DFT results

We ran r2SCAN meta-GGA on a neutral Pd antisite on the Hf site (Pd_Hf) in HfPd2Au [P4/mmm] (32-atom cell, from the pure elements) and found that its energy of formation is 1.63 eV.
When a neutral Se antisite on the In site (Se_In) in Ta2InSe2S2 [Cm] (35-atom cell, from the pure elements) is calculated with MACE-MPA-0 (machine-learned potential), the energy of formation is 0.32 eV.